Computed values

hexagonal pentatitanium trisilicide (Ti₅Si₃) [P6₃/mcm], Osᵢ migration
functional: r2SCAN
local magnetic moment on Os in the most stable configuration: 0 μ_B
defect relaxation volume in the ground state: 17.0 Å³
minimum Os-Ti distance in the ground state: 2.26 angstrom
minimum Os-Si distance in the ground state: 2.91 angstrom